Calculated properties

compound	space group	system	functional	mean outward shift of the defect site's first shell of neighbours [Å]	largest shift of a host atom [Å]
Sn3SSe2	P-3m1	neutral Sn vacancy (next to 6 Se), 24-atom cell	PBEsol	0.019	0.099